First-principles data

With DFT-HSE06, we obtain for LaTlSeTe (R3m) a me* of 0.77 m₀.
With vdW-DF3-opt1, we obtain for SrAl₂Ge₂O₈ (P-3) a me* of 0.43 m₀.
Calculations on Cu₄CoSnSiS₇ (P1) with DFT-HSE06 (remark: not the ground state) yield a me* of 0.39 m₀.
With DFT-r2SCAN, we obtain for SrSiVBiO₈ (P3) a me* of 0.74 m₀.
Calculations on HfZr3S8 (R-3m) with rev-vdW-DF2 yield a me* of 0.46 m₀.
Calculations on a sheet of Ge2SnF8 (C2/m) (3 layers) with r2SCAN+rVV10 yield a me* of 1.08 m₀.
With DFT-r2SCAN, we obtain for SrPbSn₂O₆ (I-42m) a me* of 0.39 m₀.
Calculations on Ga₅N₃As₂ (C2) with DFT (LDA) yield a me* of 0.06 m₀.
With DFT-r2SCAN, we obtain for Au4C6Se3S3 (P1) a me* of 0.23 m₀.
Calculations on CaZnAsCl (R-3m) with optB86b-vdW yield a me* of 0.14 m₀.
With r2SCAN+D3(BJ), we obtain for HfZrH₄S₄ (C2/m) (remark: doubtful) a me* of 0.64 m₀.
Calculations on Cs₃RbBa₄As₂Sb₂ (I4mm) with DFT-PBEsol yield a me* of 0.27 m₀.
Calculations on SiSbTe₃ (R-3) with r2SCAN+rVV10 yield a me* of 0.14 m₀.
Calculations on SbVO₄ (I4₁/a) with DFT (LDA) yield a me* of 0.83 m₀.
Calculations on Ga₄AlSb₅ (I-4) with HISS yield a me* of 0.15 m₀.
With DFT-PBEsol, we obtain for CsNaCuP (P21/m) a me* of 0.23 m₀.